Simulation summary

HSE06-D3(BJ)//r2SCAN+rVV10 run on Si(111) whose top-layer Si atoms each carry one H, etch step (*Si)2SiCl2 + Cl2(g) → (*Si)SiCl3 + *SiCl (Cl2 breaking the Si-Si back bond; once the site has reacted with 1 HCl), A = 1.15 nm² per surface cell (remark: not checked against measurements) finished: binding energy of the reactant on the surface before reaction (negative if bound) = -0.27 eV, E_rxn at the lowest-energy site found, separated reactants → product = -1.94 eV
HSE06-D3(BJ)//r2SCAN+rVV10 run on SiO2(101) surface (α-cristobalite) bearing 4.9 OH/nm² as single silanols, reaction O-H* + Mo(NtBu)2(NMe2)2 → O-Mo(NtBu)(NHtBu)(NMe2)2* (addition across a double bond), lateral cell area of 1.63 nm² (remark: not checked against measurements) finished: pre-reaction adsorption energy, negative when bound = -1.22 eV, E(product) − E(separated reactants) = -1.30 eV, energy of reaction from isolated reactants to product, at the best site identified = -1.47 eV